compound	system	theory	remark	infrared intensity (per cell, field normal to the surface) [km/mol]
bare molybdenum (110) substrate	band of the bend of CH bonded to two C and Mo (mixed with the C-C stretch of CH bonded to two C and Mo; the higher in wavenumber of 2 such; one mode per cell) at the reacting site before the step C5H5* + H* → CpH (earlier: CpH dissociates at a bond to H), 1.1 nm² per periodic cell	rev-vdW-DF2	not checked against measurements	0.0
α-cristobalite SiO2(101) with 4.9 single silanols per nm²	band of the Si-O stretch of O bonded to Ru and Si (mixed with the Si-O stretch of OH bonded to Si; one mode per cell) at the reacting site after the step O-Ru(C5H5)* + HCOOH → O-Ru(O2CH)* + CpH (earlier: RuCp2 binds at O-H and loses Cp as CpH), 1.6 nm² cell	rev-vdW-DF2	not checked against measurements; the product may have lower forms	400